Task: estimate the RPBE result for AlNi3 (space group Pm-3m, cubic) (L12 structure, in tension along [111], other stresses relaxed) (remark: past the first instability in PBEsol).
Answer: true tensile stress (at 12.5% tensile strain) 24.6 GPa, true tensile stress (at 15% tensile strain) 26.8 GPa, true tensile stress (at 17.5% tensile strain) 28.3 GPa, true tensile stress (at 20% tensile strain) 29.3 GPa, true tensile stress (at 22.5% tensile strain) 29.9 GPa and true tensile stress (at 25% tensile strain) 29.9 GPa

Q: What does RPBE give for ordered La-for-W substitution (1 per 16 W sites) in W (space group Im-3m, cubic) (neutral W15La cell of symmetry Pm-3m, in tension along [100], other stresses relaxed)?
A: The true tensile stress (at 11.1% tensile strain) is 21.4 GPa, the true tensile stress (at 12.5% tensile strain) is 21.1 GPa and the true tensile stress (at 15% tensile strain) is 20.4 GPa.

Task: estimate the RPBE result for VC (space group Fm-3m) (in tension along [100], other stresses relaxed) (remark: past the first instability in r2SCAN).
Answer: true tensile stress (at 20% tensile strain) 34.5 GPa and true tensile stress (at 22.5% tensile strain) 33.4 GPa

Task: estimate the PBEsol result for IrSi (space group Pnma, orthorhombic) (MnP-type structure, axes b < a < c, in tension along [010], other stresses relaxed).
Answer: true tensile stress (at 15% tensile strain) 9.58 GPa

Q: What does RPBE give for NZr (space group Fm-3m, cubic) (under a constant hydrostatic pressure of 8 GPa, in tension along [111], other stresses relaxed, stress and strain counted from the hydrostatic state)?
A: The true tensile stress (at 1% tensile strain) is 3.14 GPa, the true tensile stress (at 2.5% tensile strain) is 7.87 GPa, the true tensile stress (at 5% tensile strain) is 15.7 GPa, the true tensile stress (at 7.5% tensile strain) is 23.5 GPa, the true tensile stress (at 10% tensile strain) is 31.3 GPa and the true tensile stress (at 12.5% tensile strain) is 38.9 GPa.

Task: estimate the r²SCAN result for CSi (space group P63mc, hexagonal) (wurtzite structure, in tension along [10-10], other stresses relaxed).
Answer: true tensile stress (at 1% tensile strain) 5.04 GPa, true tensile stress (at 2.5% tensile strain) 12.4 GPa, true tensile stress (at 5% tensile strain) 23.7 GPa, true tensile stress (at 7.5% tensile strain) 33.7 GPa, true tensile stress (at 10% tensile strain) 42.2 GPa and true tensile stress (at 12.5% tensile strain) 49.0 GPa

Task: estimate the RPBE result for Ag (space group Fm-3m, cubic) (in tension along [211], other stresses relaxed).
Answer: true tensile stress (at 1% tensile strain) 0.62 GPa, true tensile stress (at 2.5% tensile strain) 1.52 GPa, true tensile stress (at 5% tensile strain) 2.85 GPa and true tensile stress (at 7.5% tensile strain) 3.86 GPa

Q: What does r²SCAN give for Ni3Si (space group Pm-3m) (L12 structure, in tension along [111], other stresses relaxed)?
A: The true tensile stress (at 1% tensile strain) is 3.66 GPa, the true tensile stress (at 2.5% tensile strain) is 8.67 GPa, the true tensile stress (at 5% tensile strain) is 16.0 GPa and the true tensile stress (at 7.5% tensile strain) is 21.8 GPa.

Task: estimate the r²SCAN result for Pt (space group Fm-3m, cubic) (in tension along [111], other stresses relaxed) (remark: a lower, probably false magnetic state was set aside; sensitive to the electronic smearing; past the first instability in r2SCAN).
Answer: true tensile stress (at 20% tensile strain) 22.4 GPa, true tensile stress (at 22.5% tensile strain) 22.7 GPa, true tensile stress (at 25% tensile strain) 22.8 GPa, true tensile stress (at 27.5% tensile strain) 22.5 GPa and true tensile stress (at 30% tensile strain) 22.1 GPa

Task: estimate the RPBE result for CNb (space group Fm-3m, cubic) (in tension along [100], other stresses relaxed).
Answer: true tensile stress (at 1% tensile strain) 5.64 GPa, true tensile stress (at 2.5% tensile strain) 12.9 GPa and true tensile stress (at 5% tensile strain) 22.3 GPa

Q: What does r²SCAN give for ordered Sb-for-Cu substitution (1 per 16 Cu sites) in Cu (space group Fm-3m, cubic) (neutral Cu15Sb cell of symmetry Im-3m, in tension along [110], other stresses relaxed)?
A: The true tensile stress (at 8.8% tensile strain) is 3.86 GPa and the true tensile stress (at 10% tensile strain) is 3.28 GPa.

Task: estimate the PBEsol result for V (space group Im-3m, cubic) (in tension along [100], other stresses relaxed) (remark: past the first instability in r2SCAN).
Answer: true tensile stress (at 7.5% tensile strain) 12.2 GPa, true tensile stress (at 10% tensile strain) 15.1 GPa, true tensile stress (at 12.5% tensile strain) 17.6 GPa, true tensile stress (at 15% tensile strain) 19.3 GPa, true tensile stress (at 17.5% tensile strain) 19.8 GPa and true tensile stress (at 20% tensile strain) 19.1 GPa

Q: What does RPBE give for an ordered alloy with Ge on 1 of 16 Mo sites in Mo (space group Im-3m) (neutral Mo15Ge cell of symmetry Pm-3m, in tension along [100], other stresses relaxed)?
A: The true tensile stress (at 15% tensile strain) is 21.4 GPa.

Q: What does r²SCAN give for an ordered alloy with Ge on 1 of 8 Ga sites in GaN (space group P63mc) (wurtzite structure, neutral Ga7GeN8 cell of symmetry P3m1, in tension along [0001], other stresses relaxed) (remark: run without spin, though a magnetic state lies lower at the highest stress)?
A: The true tensile stress (at 11.9% tensile strain) is 26.3 GPa, the true tensile stress (at 12.5% tensile strain) is 26.5 GPa, the true tensile stress (at 13.1% tensile strain) is 26.7 GPa, the true tensile stress (at 13.8% tensile strain) is 26.8 GPa, the true tensile stress (at 14.4% tensile strain) is 26.8 GPa and the true tensile stress (at 15% tensile strain) is 25.6 GPa.

Task: estimate the r²SCAN result for ordered Be-for-Ru substitution (1 per 16 Ru sites) in Ru (space group P63/mmc, hexagonal) (neutral Ru15Be cell of symmetry P-6m2, in tension along [0001], other stresses relaxed) (remark: run without spin, though a magnetic state lies lower at the highest stress).
Answer: true tensile stress (at 15% tensile strain) 33.2 GPa and true tensile stress (at 17.5% tensile strain) 31.4 GPa

Task: estimate the RPBE result for CdSe (space group F-43m, cubic) (in tension along [111], other stresses relaxed).
Answer: true tensile stress (at 1% tensile strain) 0.54 GPa, true tensile stress (at 2.5% tensile strain) 1.34 GPa, true tensile stress (at 5% tensile strain) 2.67 GPa, true tensile stress (at 7.5% tensile strain) 3.87 GPa, true tensile stress (at 10% tensile strain) 4.86 GPa and true tensile stress (at 12.5% tensile strain) 5.36 GPa